YBr4O(ClO2) in P-1 was studied in r²SCAN+rVV10, where its min ω_opt(Γ) equals 27 1/cm and its maximum zone-center phonon frequency with LO-TO splitting equals 910 1/cm.
Within r²SCAN+rVV10, SrZnSbF in P4/nmm is found to have a net magnetization of 0.00 μ_B/atom.
Within PBEsol, harmonic, CuThNTe in P4/nmm is found to have a lowest zone-centre optic phonon wavenumber calculated with PBEsol (negative when imaginary) of 38 1/cm, a PBEsol wavenumber of the highest mode at q = 0 with no LO-TO correction of 524 1/cm, a min ω_ph(q) over cell-doubling q (PBEsol, < 0 if imaginary) of -13 1/cm, a largest imaginary phonon frequency from PBEsol (shown as negative, 0 if none) of -13 1/cm and a phonon ω_max (PBEsol) of 631 1/cm.
Within r²SCAN+rVV10, Y3Se4 in Pm-3m is found to have a net magnetization of 0.00 μ_B/atom.
Within r²SCAN+rVV10, from the Fermi surface, La3Ir2C2I2 in Immm is found to have a ⟨ω_p⟩ of 3.92 eV.
LiSr2Mg3 in P63/mmc was studied in r²SCAN, where its density equals 2.24 g/cc, its energy relative to competing phases equals 7 meV atom⁻¹, its atomization energy per atom equals 1.79 eV/atom and its density of states at the Fermi level equals 0.70 per eV per atom.
Within r²SCAN+rVV10, Pb2(PF6)F3 in P321 is found to have a formation energy per atom of -2.73 eV/atom.
Within r²SCAN+rVV10, hexagonal GST-124 in R-3m is found to have a CBM effective mass of 0.15 m₀.
Al2CrO6 in R3m was studied in r²SCAN, where its cell volume per atom equals 11.5 Å³/atom.
Na6Ba2CdO6 in P-31m was studied in the Bethe-Salpeter equation (on r²SCAN's bands), where its Bethe-Salpeter binding energy E_b of the first singlet exciton equals 0.403 eV, its splitting between the lowest singlet and the lowest bright exciton equals 207 meV, its energy difference ΔE between the first non-dark singlet state and the lowest singlet state equals 207 meV and its E(S_1) − E(T_1) equals 52.1 meV.
Within AMSET in r²SCAN with spin-orbit coupling, PbSb2O6-type CaSb2O6 in P-31m (temperature: 300, carriers: electrons, doping: 19) is found to have an electron mobility at 300 K (AMSET) of 68 cm²/Vs, an AMSET thermopower at n = 10¹⁹ cm⁻³ and T = 300 K of -164 μV/K and a maximum n-type power factor at 300 K (AMSET) of 3.3 μW/(cm K²).
Within r²SCAN, potassium metaniobate in Pm-3m is found to have an electron DOS mass of 1.98 m₀, an electron effective mass in the lightest direction of 0.46 m₀, a m*_e along the heaviest axis of 0.46 m₀, an energy separation to the next conduction band at the CBM of 0.00 eV, a DOS effective mass m_d* for holes of 7.58 m₀ and a minimum eigenvalue of the hole effective-mass tensor of 1.98 m₀.